First-principles data

Q: What does LDA give for monolayer GeSe in the SnS structure (in a form with no polar shift, on the polar form's lattice) (remark: not checked against measurements)?
A: The total energy minus that of the polar form is 28.07 meV per 4-atom cell.

Q: What does r2SCAN+rVV10 give for CoCp2 adsorbed on amorphous InGaZnO4 with 6.9 OH per nm² (0.86 intact molecules per nm²) (remark: the gap nearly closes, so it's sensitive to the cell and method; one small patch, and a learned potential made the glass; the surface is metastable, as it has a lower form)?
A: The Q_Bader(adsorbate), net is 0.27 e, the adsorption-induced vacuum level shift is -1.04 eV and the absolute Hirshfeld spin moment of the adsorbate is 0.69 μ_B.

Task: estimate the HSE06 (partly with r2SCAN force constants) + T-matrix and Boltzmann transport result for Ni on Al's site in alpha-Al2O3 (R-3c) (charge -1, 2 unpaired electrons, no free-carrier scattering, 1e20 defects/cm³, averaged over directions) (remark: the same calculation in r2SCAN missed its lab check on dopants that give free carriers; the defect's scattering is probably a little low; leaves out scattering by the defect's spin or reorientation).
Answer: lattice thermal conductivity κL at 300 K for a boundary mean free path of 20 nm 11.5 W m-1 K-1, lattice thermal conductivity κL at 300 K for a boundary mean free path of 100 nm 18.5 W m-1 K-1 and lattice thermal conductivity κL at 300 K for a boundary mean free path of 1000 nm 27.1 W m-1 K-1

Task: estimate the RPBE-D3//r2SCAN+rVV10 result for acetic acid adsorbed on fluorinated rutile SnO2(110), with 4.7 terminal F and 4.7 bridging F per nm² (0.78 intact molecules per nm²) (remark: not checked against measurements; depends on the slab's thickness).
Answer: adsorption energy (negative if bound) -0.44 eV

Task: estimate the RPBE on rescaled r2SCAN geometries result for the Ru-F pair (Ru on Cu's site and F on Cu's site) in Cu (Fm-3m) (108-site supercell, 2.90 Å apart, on lattice sites 2.53 Å apart, sharing no host neighbours) (remark: the same calculation in r2SCAN missed its lab check on indium's pairs in Cu and Ag).
Answer: binding energy (positive for attraction) -0.193 eV

Task: estimate the harmonic transition-state theory on rev-vdW-DF2 result for the elementary step CH₃CH₂CH₂CH* → CH₃CH₂CH₂C* + H* over the silicon-terminated (021) facet of C49-phase TiSi₂ (axis convention a < c < b) (remark: this method missed its lab check on barriers).
Answer: log10(kf/s⁻¹) at 200 °C 7.4, log10(kf/s⁻¹) at 300 °C 8.3, log10(kf/s⁻¹) at 400 °C 9.1 and log10 of the reverse rate coefficient in s⁻¹ per surface site at 300 °C, for unit coverages of the reacting species 4.5

Task: estimate the scalar-relativistic PBE0 result for the isolated neutral Zr–Bi diatomic system (b = 0 trajectory on the lowest electronic state found, as a function of relative translational energy) (remark: not checked against measurements; lacks spin-orbit coupling, which matters here).
Answer: minimum internuclear distance at a collision energy of 1 eV 2.112 Å, minimum internuclear distance at a collision energy of 3 eV 2.025 Å, minimum internuclear distance at a collision energy of 10 eV 1.835 Å, minimum internuclear distance at a collision energy of 30 eV 1.584 Å and minimum internuclear distance at a collision energy of 100 eV 1.273 Å

Task: estimate the DD-PBE0 on HSE06 geometries result for a Hᵢ-P(Si) pair in beta-trisilicon tetranitride (P6₃/m) (charge +1, spin 1/2, about C1 symmetry, nucleus: Si with 4 N at 1.73 to 1.74 Å, 2.66 Å from the atom with the most spin) (remark: this charge is never the stable one).
Answer: net unpaired spin inside the atomic Voronoi polyhedron -0.001 electrons

Q: What does r2SCAN give for an H atom (neighbours In at 1.85 Å (which has 4 O), Zn at 1.91 Å (4 O); nearest O at 2.56 and 2.57 Å) at interstitial H (charge -1; as H on metal; nearest metals In at 1.9 Å, Zn at 1.9 Å, Zn at 3.0 Å, In at 3.1 Å and In at 3.3 Å) in amorphous indium gallium zinc oxide with an atomic ratio of In:Ga:Zn = 5:1:6 (remark: such values missed their lab check, which had only other elements; a learned potential made the glass; usually not the lowest form at this charge)?
A: The ²H C_Q is 0.047 MHz and the quadrupole asymmetry parameter η is 0.26.

Q: What does ωB97M-V//r2SCAN+rVV10 give for AlMe3 adsorbed on GaN(0001), with three Cl for every four top Ga atoms (coverage 0.95 per nm², reacted: split into AlC2H6Cl (with Cl from the surface, unbound) and CH3 (on Ga), 1 Al-C bond opened) (remark: not checked against measurements; the slab has an unscreened polarization field; counts from the monomer, though the vapour can be largely dimers; other products may be lower)?
A: The reactive adsorption energy relative to the gas-phase molecule (negative = exothermic) is -1.18 eV.

Q: What does HSE06 give for substitutional F at the O site in a-InGaZnO with In:Ga:Zn = 1:3:2 (first shell of the O site before the defect is introduced: Ga at 1.84 Å, Zn at 1.89 Å, In at 2.16 Å) (remark: a learned potential made the glass; not checked against measurements; one site in one model; may include the glass's own relaxation; the ion has left its site, so it's more like an interstitial near a neutral vacancy)?
A: The (+/−) defect level below the bottom of the conduction band is -0.33 eV.

Q: What does RPBE ΔSCF on r2SCAN+rVV10 geometries give for a C atom (bonded to H, C and N; C-C 1.36 Å, C-N 1.37 Å) of intact adsorbed imidazole on Ru(0001), with a quarter layer of O in hcp hollows (2×2) (coverage 0.99 per nm²) (remark: its lab check passed, but had no case like this; the hole is probably overscreened in this small cell)?
A: The Fermi-referenced C 1s XPS binding energy calibrated to a single measured peak is 285.80 eV.

Q: What does HSE06 on r2SCAN geometries give for an O atom (bonded to 2 In and 1 Ga; to 2 In and 2 Ga without the defect; 1.49 Å from the defect) at an O vacancy (charge +2; the missing O was bonded to 1 In and 2 Ga; nearest metals In at 1.9 Å, Ga at 2.0 Å, Ga at 2.1 Å, In at 3.3 Å and In at 3.4 Å) in a-InGaO (In:Ga = 1:2) (remark: such values missed their lab check; a learned potential made the glass; includes a lasting rearrangement of the glass)?
A: The ¹⁷O quadrupole coupling constant (C_Q) is 7.96 MHz.

Q: What does ωB97X-D3(BJ) give for gaseous AlMe2(SiMe3)⁻ (doublet, anion of: dimethyl(trimethylsilyl)aluminium)?
A: The Al Hirshfeld charge is 0.04 e, the q_Hirshfeld per Me ligand is -0.34 e, the Hirshfeld charge on the trimethylsilyl ligand is -0.37 e, the unpaired spin population on aluminum from Hirshfeld analysis is 0.71, the Hirshfeld spin population on each methyl ligand is 0.07 and the Hirshfeld spin population on the trimethylsilyl ligand is 0.15.

Task: estimate the r2SCAN+rVV10 result for a C atom (in C6H16HfN2; bonded to 3 H and C; one of 2 alike) of reacted Hf(NEtMe)4 (split into C6H16HfN2 (on O and Si) and 2 × C3H8N (on Si)) on surface of dried amorphous SiO₂, with exposed Si atoms under strain and 1.4 free OH per square nanometre (coverage = 0.69/nm2) (remark: one small patch, and a learned potential made the glass; the surface is metastable, as it has a lower form; other products may be lower).
Answer: shortest C–H bond length 1.08 Å, C-H bond length (max) 1.09 Å, C–C bond length 1.52 Å and height z (z = 0 at the top heavy atom of the adsorbate-free surface) 1.0 Å

Task: estimate the r2SCAN result for an O atom (bonded to 1 In, 1 Ga and 1 Zn; to 1 In and 2 Ga without the defect; 2.32 Å from the defect) at an O vacancy (charge +2; the missing O was bonded to 2 In, 1 Ga and 1 Zn; nearest metals Zn at 2.1 Å, In at 2.5 Å, In at 2.5 Å, Ga at 2.7 Å and In at 3.5 Å) in amorphous indium gallium zinc oxide with an atomic ratio of In:Ga:Zn = 3:1:1 (remark: such values missed their lab check; a learned potential made the glass; includes a lasting rearrangement of the glass).
Answer: ¹⁷O quadrupole coupling constant (C_Q) 4.74 MHz and quadrupole asymmetry parameter η 0.76